crystal & space group & case & theory & remark & result \\
\hline
bare wurtzite ZnO(10-10) & - & reaction WF5* → WF4* + F* (further dissociation; following WF6 → WF5* + F*; the grafted W is bonded to one O of the surface), 1.34 nm² cell & transition-state theory on rev-vdW-DF2//r2SCAN+rVV10 & not checked against measurements & log10 of the rate constant in s⁻¹ from an intermediate at 100 °C 6.4; log10 of the rate constant in s⁻¹ from an intermediate at 200 °C 7.9; log10 of the rate constant in s⁻¹ from an intermediate at 300 °C 8.9; log10 of the rate constant in s⁻¹ from an intermediate at 400 °C 9.6 \\
amorphous oxide of Ga and Zn in the atomic ratio 1:1 & - & Ga atom (neighbours O at 1.81, 1.81, 1.84 and 1.87 Å; nearest metal Zn at 2.81 Å), defect-free quenched configuration #8 & DFT-r2SCAN & not checked against measurements; a learned potential made the glass & Ga 1s XPS binding energy shift (initial-state approximation) referenced to the mean of all Ga sites in the defect-free film -0.11 eV \\
bixbyite diindium trioxide & Ia-3, cubic & $\mathrm{Si_{O}}$, q = +4, Si relaxed into a vacancy–Si_i-like complex, phonon–electron scattering omitted, n$_{def}$ = 1 × 10^20 cm^-3 & HSE06 (partly with r2SCAN force constants) + T-matrix and Boltzmann transport & the same calculation in r2SCAN missed its lab check on dopants that give free carriers; the defect's scattering is probably a little low & mean phonon-defect scattering rate at 0.5 THz (force-constant perturbation only) 1.3 ns⁻¹; mean phonon-defect scattering rate at 1 THz (force-constant perturbation only) 30 ns⁻¹; mean phonon-defect scattering rate at 1.5 THz (force-constant perturbation only) 290 ns⁻¹; mean phonon-defect scattering rate at 2 THz (force-constant perturbation only) 290 ns⁻¹; mean phonon-defect scattering rate at 3 THz (force-constant perturbation only) 220 ns⁻¹; mean phonon-defect scattering rate at 4 THz (force-constant perturbation only) 190 ns⁻¹ \\
gaseous CoCp(OH2) & - & name: aqua(cyclopentadienyl)cobalt & r2SCAN-D4//ωB97X-D3(BJ) & not checked against measurements; this method's vertical and adiabatic electronic energies are in an impossible order, so at least one is poor & adiabatic electron affinity (anion optimises to a rearranged structure) 1.73 eV; vertical detachment energy of the rearranged negative ion 1.38 eV \\
underdense amorphous InGaZnO$_{4}$ of density 5.24 g/cm³ & - & Ga atom (neighbours O at 1.82, 1.90, 1.91 and 2.31 Å; H at 1.64 Å; nearest metal In at 3.02 Å; 1.64 Å from the defect) at an O vacancy holding two H (charge 0; as two H on metals; the missing O was bonded to 1 In, 1 Ga and 1 Zn; nearest metals Ga at 1.7 Å, Zn at 2.0 Å, In at 2.6 Å, Zn at 3.0 Å and In at 3.6 Å) & LAK on r2SCAN geometries & such values missed their lab check; a learned potential made the glass; includes a lasting rearrangement of the glass & ⁷¹Ga quadrupole coupling C_Q (eQV_zz/h) -12.3 MHz; electric-field-gradient (EFG) asymmetry η 0.62 \\
Si$_{2}$H$_{6}$* + Cl* ⟶ SiH$_{3}$SiH$_{2}$* + HCl* over the Si-terminated tetragonal-phase MoSi$_{2}$(112) slab precovered with 8.1 Cl atoms per nm² & - & A = 1.24 nm² & r2SCAN+rVV10//rev-vdW-DF2 & the same calculation in rev-vdW-DF2 missed its lab check on clean surfaces' barriers; the layer has a lower arrangement that the search missed; the barrier may be too high, as the path starts above the reactants' lowest state; the surface itself rearranges; the layer rearranges into a higher form than its reference, and a lower one may exist; may include a further rebuilding of the surface & TS energy shift, covered minus clean surface, gas-referenced 1.89 eV \\
fluorinated rutile SnO$_{2}$ (110) facet with 9.3 × 10¹⁴ F atoms/cm² & - & reaction Sn* + 4 F* + 4 SiH4(g) → Sn vacancy + SnH4(g) + 4 SiH3F(g) at a top Sn atom (originally bonded to 5 O and 1 F), cell area 1.29 nm² & RPBE//r2SCAN+rVV10 & r2SCAN+rVV10 missed its lab check on which materials etch; sensitive to the slab's thickness; the last uptake includes an O atom's return to its site & energy change of the overall reaction per etched atom -0.03 eV \\
diamond (carbon) & - & $\mathrm{Ge_{C}}$–$\mathrm{O_{C}}$ complex, charge -1, spin 1/2, about C1 symmetry, nucleus: C with 4 C at 1.48 to 1.56 Å, 1.48 Å from the atom with the most spin & DFT-HSE06 & - & ¹³C Fermi contact term a -25.9 MHz; ¹³C anisotropic hyperfine parameter b (A∥ = a + 2b) 1.57 MHz; spin-up minus spin-down electron count in the atom's Voronoi cell 0.002 electrons; atomic s spin population ρ$_{s}$ (PAW sphere) -0.004 electrons; p-orbital spin population in the atom's PAW sphere -0.016 electrons \\
inward diffusion of F at the Al-terminated γ-TiAl(110) surface & - & indices of the four-atom cell, the most weakly bound atom of an adsorbed layer of 4.4 F atoms/nm² (3 per cell), with the others left on the surface, from its most stable site on the surface to that up to 2.15 Å deep & rev-vdW-DF2 & not checked against measurements; the saddle leads to a state with another adatom moved & effective barrier for the overall process, ZPE not included 2.47 eV; barrier zero-point correction ΔZPE 0 eV; rate prefactor ν at 300 °C 3.8e+12 s⁻¹ \\
decomposition of AlH(CH$_{3}$)$_{2}$* to Al(CH$_{3}$)$_{2}$* + H* on the Al/Ir termination of IrAl(110) in the presence of preadsorbed aluminum (3.9 atoms/nm²) & - & A = 1.02 nm² & optB88-vdW//rev-vdW-DF2 & the same calculation in rev-vdW-DF2 missed its lab check on clean surfaces' barriers; no saddle was found on the path & energy of the highest point on the proposed reaction path with respect to the isolated adsorbed products 1.10 eV; barrier along the proposed path, relative to the gas-phase reactant -1.54 eV \\
otherwise Cl-covered Ge(001) with a (2×1) reconstruction & - & reaction AsH2C(CH3)3(g) → AsHC(CH3)3* + H* (dissociative adsorption) at the two atoms of one dimer (bare Ge and bare Ge), surface supercell of 2.56 nm² & transition-state theory on HSE06-D3(BJ)//r2SCAN+rVV10 & r2SCAN+rVV10 missed its lab check on barriers & log10 of the surface reaction rate constant in s⁻¹, starting from the adsorbed state, at 300 °C 3.6; log10 of the surface reaction rate constant in s⁻¹, starting from the adsorbed state, at 400 °C 5.0; log10 of the surface reaction rate constant in s⁻¹, starting from the adsorbed state, at 500 °C 6.0 \\
CO$_{2}$ adsorbed on aminated monoclinic HfO$_{2}$(001), with 3.8 bridging NH$_{2}$ and 3.8 bridging OH per nm² & - & coverage 0.95 per nm², reacted: CH2NO2 (with NH2 from the surface, on Hf) & RPBE-D3//r2SCAN+rVV10 & not checked against measurements; the surface is metastable, as it has a lower form; other products may be lower & adsorption energy with surface reaction, referenced to the gas-phase molecule (exothermic negative) -0.55 eV \\
Si$_{2}$N$_{2}$O (disilicon dinitride oxide) & Cmc2$_{1}$, orthorhombic & $\mathrm{Co_{Si}}$, charge -1, spin 2, about C1 symmetry, nucleus: N with 2 Si at 1.68 Å and 1 Co at 1.88 Å, 1.88 Å from the atom with the most spin & DD-PBE0 on HSE06 geometries & - & isotropic ¹⁴N hfcc 7.61 MHz; axial part b of the ¹⁴N hyperfine interaction (A∥ = a$_{iso}$ + 2b) -1.40 MHz; ¹⁴N quadrupole coupling constant e²qQ/h -1.00 MHz; spin-up minus spin-down electron count in the atom's Voronoi cell 0.186 electrons \\
hydrogen interstitial defect in a-In-Si-O, In/Si = 14/1 & - & Fermi energy at E$_{C}$, chemical potential set by ½H$_{2}$ & HSE06 (relaxed in HSE06) & a learned potential made the glass; not checked against measurements; some of its traps are shallow in r2SCAN, and may ionise in a larger cell & standard deviation of the site-dependent formation energy for the charge state q = -1 0.47 eV \\
gas-phase abstraction W((CH3)3CN)2(N(CH3)2)2 + CH3 → W(CH3C(CH2)(CH3)N)((CH3)3CN)(N(CH3)2)2 + CH4 & - & - & ωB97M-V//ωB97X-D3(BJ) & - & Eckart tunneling correction factor for the highest transition state at 100 °C 14; Eckart tunneling correction factor for the highest transition state at 200 °C 4.6; Eckart tunneling correction factor for the highest transition state at 300 °C 2.7; Eckart tunneling correction factor for the highest transition state at 400 °C 2.1 \\
indium- and antimony-doped TiO$_{2}$ anatase (1 In and 1 Sb in place of titanium in 16 formula units) & - & most stable ordering found, relaxed to zero stress, space group Pm, a ≤ b in the parent anatase cell, single domain at 0 K, clamped lattice & DFT (LDA) & the same calculation in r2SCAN+rVV10 missed its lab check; a very soft mode makes the permittivity uncertain along one axis; functionals disagree on whether it's polar; the cell is polar, so this may be a frozen ferroelectric's response & minimum principal static relative permittivity 23.7; second-largest eigenvalue of the total (electronic + ionic) dielectric tensor 49.6; static dielectric constant ε$_{s}$ (largest principal component) 131 \\
cleavage of SiCl$_{4}$* into SiCl$_{3}$* + Cl* on a CoSi$_{2}$(111) slab terminated by Si and pre-covered by 3.6 CO per nm² & - & A = 1.12 nm² & harmonic transition-state theory on RPBE//rev-vdW-DF2 & may be too fast, as any rise to the separated fragments isn't counted; the reactant is unbound in this method, so this means little & 200 °C forward rate constant, log10(k/s⁻¹) -5.1; 300 °C forward rate constant, log10(k/s⁻¹) -2.0; 400 °C forward rate constant, log10(k/s⁻¹) 0.1 \\
Ga vacancy near the Al$_{2}$O$_{3}$/Ga-terminated GaAs(001) interface & - & GaAs side of interface 1 (upper cation-terminated (001) face, against Al$_{2}$O$_{3}$), 6.1 Å deep, coordinated by 4 As & DFT-HSE06 & one site in one model; a metastable level; the defect moves or rebonds away from this site; not converged with the cell's size; a broken-symmetry spin state; this method missed its lab check & E(0/-1) − E$_{V}$, with E$_{V}$ of GaAs 0.32 eV; distance below the GaAs CBM of the Fermi level at which charge states 0 and -1 have equal formation energy 0.93 eV; defect level (0/-1) above E$_{V}$ of a-Al$_{2}$O$_{3}$ 3.06 eV; conduction band minimum of amorphous Al$_{2}$O$_{3}$ minus the (0/-1) charge transition level 2.38 eV \\
interstitial Nb impurity in hydrogenated silicon nitride dielectric (amorphous SiN:H, [H] = 20 at.%) & - & 0 charge state, average over supercells & DFT-r2SCAN & the glass is a bond-switching model & Bader charge of Nb at the start of migration 1.84 e; total magnetisation at the starting point of the migration path 1 μB; first-neighbor distance of Nb at the starting point of the migration path 1.83 angstrom; E$_{strain}$ of the glass (initial state of migration) 8.54 eV \\
adsorbate-free In$_{0.5}$Ga$_{0.5}$As(110) & - & recoil ejection of As from the surface, kick 25° from the outward normal at a random open azimuth to the As atom, which has 2 As-In and 1 As-Ga bonds to the surface and is outermost, 1.46 nm² cell at 0 K, one trajectory after a recoil of 7.719 eV & r2SCAN molecular dynamics & - & magnetic moment from the spin density inside the As's atomic spheres at a simulation time of 13.31 fs 0.00 μB; magnetic moment from the spin density inside the As's atomic spheres at a simulation time of 26.93 fs 0.00 μB; magnetic moment from the spin density inside the As's atomic spheres at a simulation time of 46.17 fs 0.62 μB; magnetic moment from the spin density inside the As's atomic spheres at a simulation time of 65.87 fs 0.95 μB; magnetic moment from the spin density inside the As's atomic spheres at a simulation time of 91.4 fs 1.04 μB; magnetic moment from the spin density inside the As's atomic spheres at a simulation time of 119.95 fs 1.12 μB \\
HfSiO4 & I41/amd & Si on Hf's site next to Si on Hf's site, charge -1, spin 1/2, about C1 symmetry, nucleus: Si with 4 O at 1.60 to 1.68 Å, part of the defect, 2.89 Å from the atom with the most spin & DD-PBE0 on HSE06 geometries & this charge is never the stable one & spin-up minus spin-down electron count in the atom's Voronoi cell 0.034 electrons \\
the reaction HCN* → CN* + H* on Al/Co-terminated CoAl(110) precovered with 14.3 Al per nm² & - & 0.91 nm² cell & harmonic transition-state theory on optB88-vdW//rev-vdW-DF2 & the same calculation in rev-vdW-DF2 missed its lab check on clean surfaces' barriers & 200 °C forward rate constant, log10(k/s⁻¹) -1.0; 300 °C forward rate constant, log10(k/s⁻¹) 1.7; 400 °C forward rate constant, log10(k/s⁻¹) 3.5; log10(k$_{rev}$/s⁻¹) at 300 °C, per site at unit coverages -0.9; reactive sticking coefficient at 300 °C (log10) -0.4 \\
P_Ti substitutional defect at the (101) twin boundary in C54-type TiSi$_{2}$ & - & substituting on the most compressed Ti site, one solute atom per 0.80 nm², with a the shortest axis and c the longest & DFT-r2SCAN & not checked against measurements & segregation energy from substitutional solution in the TiSi$_{2}$ bulk (negative when the solute is bound) 0.06 eV \\
amorphous In-Ga-Zn oxide (In:Ga:Zn = 5:1:6) & - & O vacancy holding one H (charge 0; as H on metal; the missing O was bonded to 1 In, 1 Ga and 1 Zn; nearest metals Ga at 2.0 Å, In at 2.1 Å, Zn at 2.5 Å, Zn at 3.3 Å and Zn at 3.7 Å) & HSE06 on r2SCAN geometries & not checked against measurements; a learned potential made the glass; it may ionize in a larger cell; this form is never the stable one in HSE06 & second-moment width √M$_{2}$ of the full In, Ga and H ESR hyperfine envelope 547.6 mT; overall ESR hyperfine broadening from In, Ga and H nuclei (standard deviation σ, single dominant nucleus excluded) 11.3 mT; normalized participation ratio of the spin density (~160-atom cell) 0.031 \\
the reaction Rh(cod)(Cp)* → Rh(cyclo[CH2CH2CHCHCH2CHCHCH])(Cp)* + H* on Rh(211) precovered with 7.3 CO per nm² & - & 1.78 nm² cell, cod: 1,5-cyclooctadiene & harmonic transition-state theory on optB88-vdW//rev-vdW-DF2 & the same calculation in rev-vdW-DF2 missed its lab check on clean surfaces' barriers; the barrier may be far too high, as the path may not begin at the reactant's lowest pose; may be too fast, as any rise to the separated fragments isn't counted & log₁₀ of the reaction probability per gas-surface collision at 300 °C, without blocking by the layer 0.0 \\
β-gallium sesquioxide & C2/m, monoclinic & $\mathrm{Mg_{Ga}}$–$\mathrm{N_{O}}$ complex, charge +3, spin 1/2, on the O site with 3 Ga at a mean 1.91 Å and the Ga site with 6 O at a mean 2.00 Å, about C1 symmetry, nucleus: Mg with 5 O at 1.93 to 2.17 Å, part of the defect, 2.62 Å from the atom with the most spin & PBEsol on HSE06 geometries & the isotropic part lacks core polarization & A$_{iso}$(²⁵Mg) 0.05 MHz; ²⁵Mg axial hyperfine parameter b (A∥ = a + 2b) 0.18 MHz \\
4H-carborundum & - & $\mathrm{Mg_{Si}}$–$\mathrm{S_{C}}$ complex, 4H phase, 0 charge state, C_3v configuration & HSE06 at r2SCAN's lattice & - & mean Mg–C distance (defect Mg to 3 C neighbours) 2.026 angstrom \\
Al dangling bond (backed by three N) with added NH2 near the interface of Si3N4 on the polar faces of Al0.25Ga0.75N & - & 0.7 Å into Al$_{0.25}$Ga$_{0.75}$N from its metal-face (0001) plane, which forms interface 1 with Si$_{3}$N$_{4}$ & DFT-r2SCAN & one site in one model; shallow levels aren't counted; a lower structure may be missing; its depth differs with its charge & lowest-energy charge state over the entire Al$_{0.25}$Ga$_{0.75}$N bandgap 0.00 e \\
gas-phase formation of WO(PH$_{2}$)Cl$_{3}$ and HCl from WOCl$_{4}$ and PH$_{3}$ by protonolysis & - & - & ωB97X-D3(BJ) & - & entropy of activation at 298 K and 1 bar (singlet pathway, from separated reactants) -151.9 J/(mol K); ZPE(TS) − ΣZPE(isolated reactants) for the singlet path -0.9 kJ mol⁻¹ \\
perovskite-phase SrZrO$_{3}$ with 1 bismuth and 1 lithium co-substituted for strontium in every 8 formula units & - & lowest-energy configuration found, zero stress, space group Pm, pseudocubic axes a ≤ b ≤ c, single-domain response at 0 K and constant strain & DFT (LDA) & the same calculation in r2SCAN+rVV10 missed its lab check; the cell is polar, so this may be a frozen ferroelectric's response & mean static relative permittivity 35.3; static dielectric constant ε$_{0}$ in the a direction 33.6; static ε$_{r}$ along b 34.0; static dielectric constant along c 38.2 \\
scandium-doped Hf$_{0.75}$Zr$_{0.25}$O$_{2}$, monoclinic P21/c polymorph, 12.5% cation-site substitution, 3.12% of O sites vacant as compensation & - & fully relaxed, single Hf$_{21}$Zr$_{7}$Sc$_{4}$O$_{62}$ SQS & r2SCAN+rVV10 & not checked against measurements & relative energy with respect to the ferroelectric Pca2_1 phase -37.8 meV per formula unit \\
single Mn atom adsorbed on the W(110) surface at a biaxial tensile strain of 3% & - & - & transition-state theory on PBEsol with r2SCAN+rVV10's prefactor & not checked against measurements; functionals disagree on its spin & k$_{hop}$ per path along the easiest direction (T = 25 °C) 270000 s⁻¹; k$_{hop}$ per path along the easiest direction (T = 100 °C) 6.8e+06 s⁻¹; k$_{hop}$ per path along the easiest direction (T = 250 °C) 2.6e+08 s⁻¹; k$_{hop}$ per path along the easiest direction (T = 400 °C) 2e+09 s⁻¹ \\